Computed values

## Hf(NEtMe)4 adsorbed on fluorinated bixbyite In2O3(111), with 3.4 bridging F per nm², coverage 0.56 per nm², intact
r2SCAN+rVV10 results
remark: a bond of the surface opens
net Bader charge on the adsorbate: 0.32 e
vacuum level shift on adsorption: -1.15 eV

## a-InGaZnO (In:Ga:Zn = 1:2:1), O atom (bonded to 1 In and 2 Ga; 3.06 Å from the defect) at interstitial H (charge -1; as a hydroxyl; nearest metals In at 2.6 Å, In at 2.6 Å, Ga at 2.7 Å, Ga at 2.8 Å and Ga at 3.0 Å)
r²SCAN results
remark: such values missed their lab check; a learned potential made the glass; metals trap two of the electrons, and in HSE06 such forms are almost never as stable as charge +1; includes a lasting rearrangement of the glass
quadrupole coupling C_Q of ¹⁷O: 4.09 MHz
field-gradient asymmetry η: 0.58

## reaction MoCp2Cl2* → MoCp2Cl* + Cl* on Mo(110) precovered with 1.7 (Cp) per nm², 1.75 nm² cell
rev-vdW-DF2 results
remark: this method missed its lab check on clean surfaces' barriers; an adsorbed state may be short-lived; the path may rise further; only an estimate, as no saddle converged; further bonds break past the saddle
activation barrier from the adsorbed reactant: 0.40 eV

## Cu-site Pd in amorphous Cu₅₀Zr₅₀, mean over sites
RPBE on r2SCAN geometries results
remark: not checked against measurements; a learned potential made the glass
substitution energy (against bulk Pd and bulk Cu): -0.89 eV

## thermal ALD of RuAl on Al-terminated RuAl(100) from Ru(chd)(CO)3, then Al(CH3CH(CH2)CH3)3, doses: 10 Pa for 2 s then 100 Pa for 10 s, with 5 s purges, chd: 1,3-cyclohexadiene
a mean-field microkinetic model on optB88-vdW//rev-vdW-DF2 (worse than guessing on published processes) results
remark: this model missed its lab check; growth from the precursor alone may be false; the model has no sink for the precursor's carbon, so any that stays limits growth; the cycles deposit an excess of the co-reactant's metal, with solid Al2O3 favoured; the co-reactant alone keeps depositing its own metal
net Al growth per cycle (300 °C): 2300 atoms/nm²

## iron (No. 229), (110) cleavage with H occupying interstitial sites on the fracture plane, 4.55 H per nm² or 1 per 4 primitive cells of the plane, neutral cell, cut between atomic planes 1.97 Å apart
GGA-PBEsol results
traction (at a rigid opening of 2.2 Å): 5.71 GPa

## the aqueous cleavage of the Si-O bond of Si(OSiH3)3-OH (a cluster model of SiO2) by OH⁻ with N(CH3)4⁺, 3 further explicit waters, etchant at 1 mol/L, its parts already together, associative path
LC-ωPBE-D3(BJ)/SMD//B3LYP-D4 results
remark: this method missed its lab check; the change with temperature is unreliable
log10 of the Eyring rate per bond in s⁻¹ (80 °C, 1 mol/L of preassociated etchant): 2.5

## GaInSe₂Te monolayer of the α-In₂Se₃ structure type, stacked Se-Ga-Te-In-Se upward from the bottom, the polar form is the one with its fourfold metal below, in the reversed form with its fourfold metal above, on the polar form's lattice
HSE06 on r2SCAN+rVV10 geometries results
remark: not checked against measurements
theoretical band gap: 0.77 eV